Simulation summary

| Compound | Symmetry | System | Theory | Nearest-neighbour Ir–Ge distance, charge state +1 [Å] | Ir dopant offset from the lattice site at q = +1 [Å] | Nearest-neighbour Ir–Ge distance, charge state 0 [Å] | Ir dopant offset from the lattice site at q = 0 [Å] | Nearest-neighbour Ir–Ge distance, charge state -1 [Å] | Ir dopant offset from the lattice site at q = -1 [Å] |
|---|---|---|---|---|---|---|---|---|---|
| diamond-cubic Ge | Fd-3m | Ir on Ge's site | DD-RSH-CAM | 2.39 | 0.08 | 2.37 | 0.05 | 2.32 | 0.26 |